First-principles data

[HSE] Si, lattice vacancy neighboring the fluorine interstitial (V(Si)–F(i)), charge 0, spin 1/2, about Cs symmetry, nucleus: Si with 4 Si at 2.36 Å, 5.85 Å from the atom with the most spin, mean of 2 alike: local spin population from Voronoi analysis = 0.017 electrons, integrated s spin density inside the atomic PAW sphere = 0.002 electrons, l = 1 component of the spin population in the atom's PAW sphere = 0.006 electrons